Compound; System; Method; Remark; Result
thermal ALD of Mo on Mo(110) from Mo(C6H6)(CO)3, then CH3CH(CH3)OH; doses: 10 Pa for 2 s then 100 Pa for 10 s, with 5 s purges; a mean-field microkinetic model on optB88-vdW//rev-vdW-DF2 (worse than guessing on published processes); "this model missed its lab check; the model has no sink for the precursor's carbon, so any that stays limits growth; unlimited, CVD-like growth from an endless supply of gas, with solid C favoured; the precursor alone deposits more if its residues can form a compound; not yet steady"; net Mo GPC at 400 °C 0.20 atoms/nm²
thermal ALD of MoSi2 on Si-terminated hexagonal MoSi2(10-11) from Mo(N(CH3)2)4, then SiH3CH3; doses: 10 Pa for 2 s then 100 Pa for 10 s, with 5 s purges; a mean-field microkinetic model on r²SCAN+rVV10//rev-vdW-DF2 (worse than guessing on published processes); "this model missed its lab check; growth from the precursor alone may be false; the model has no sink for the precursor's carbon, so any that stays limits growth; saturation is unsure, as dense layers rebuild the surface; unlimited, CVD-like growth from an endless supply of gas, off the film's composition, with solid Mo2C favoured; not yet steady"; "net Mo GPC at 200 °C 1000 atoms/nm²; net Si GPC at 200 °C 0.11 atoms/nm²"